First-principles data

crystal & space group & case & method & remark & result \\
\hline
Hf3Zr4GeO16 & #81 & - & r2SCAN with the gap of HSE06, with independent particles & - & max. principal optical refractive index extrapolated to zero photon energy 2.13; Wemple–DiDomenico oscillator energy 10.3 eV \\
MgBe3Te4 & #121 & temperature: 300, mass of: Mg, mass: 9.0 & Boltzmann equation in r2SCAN, with Mg's mass set to 9 & - & orientation-averaged phonon thermal conductivity at 300 K from the Boltzmann transport equation using r²SCAN and a modified mass for one element 19.12 W/m-K; r2SCAN Boltzmann-transport lattice thermal conductivity κ_l along the best-conducting direction at 300 K after mass substitution on one element 19.64 W/m-K; κ_lat along the lowest-conductivity axis (T = 300 K, BTE, r²SCAN, mass of one atomic species changed) 18.07 W/m-K; κ_lat anisotropy ratio (max/min) at 300 K from the r2SCAN phonon BTE with mass substitution on a single element 1.09; direction-averaged κ_L at 300 K without isotope scattering (r2SCAN phonon BTE, modified atomic mass for one element) 22.03 W/m-K; r²SCAN BTE mode-averaged phonon linewidth normalized by frequency at 300 K with mass substitution on one element 0.60 % \\
LuCuZnTe3 & #160 & - & r2SCAN+rVV10 & - & total magnetic moment per atom 0.0 μ_B/atom \\
Ta3V5O20 & #1 & - & r2SCAN+U & without LO-TO splitting & ω_max(Γ) 1062 cm^-1 \\
Ca2ScIn2GaO8 & #26 & - & DFT-HSE06 & - & total magnetic moment per atom 0.0 μ_B/atom \\
CoGa & #148 & (01-12)-oriented surface & DFT-r2SCAN & - & vacuum work function 4.5 eV \\
Be2PH & #166 & - & DFT-r2SCAN & - & E_form -0.1 eV/atom \\
ScInS2 & #166 & temperature: 600, bands: hse06, carriers: holes, doping: 19 & r2SCAN's bands fitted to HSE06's (with spin-orbit coupling) & - & energy gap E_g of the band structure used, at the HSE06+SOC level 0.82 eV \\